| compound | space group | method | incompressibility [GPa] |
|---|---|---|---|
| pyrochlore scandium pyrosilicate | #227 | r²SCAN+rVV10 | 271 |
| AlHO | #65 | r²SCAN | 134 |
| Co2Fe5S8 | #111 | r²SCAN | 50 |
| LiMg2Cu3 | P63/mmc | r²SCAN | 76 |
| Cu2GeHgS3Te | #8 | r²SCAN+rVV10 | 71 |
| Hf2Os2PdPtSb4Zr2 | #25 | r²SCAN | 152 |
| LaTe6Y4 | #63 | r²SCAN+rVV10 | 54 |
| F4Ga2O | #2 | r²SCAN+rVV10 | 106 |